DFT results

## non-crystalline (Al₂O₃)₀.₃₉₉(SiO₂)₀.₃₅(MgO)₀.₂₅₂
r²SCAN+rVV10 results
remark: a learned potential made the glass
ε_∞: 2.65
static permittivity ε_s: 8.87

## non-crystalline O₆₂.₅Al₂₅Hf₁₂.₅, holes trapped by the film itself, site average
HSE results
remark: this method failed its lab check; a learned potential made the glass
ε(+2/+1) − E_v: 0.89 eV
E_c − ε(+2/+1): 4.84 eV
ε(+1/0) − E_v: 0.83 eV
donor ionization energy (+1/0): 4.91 eV
ε(+2/0) − E_v: 0.86 eV
E_c − ε(+2/0): 4.87 eV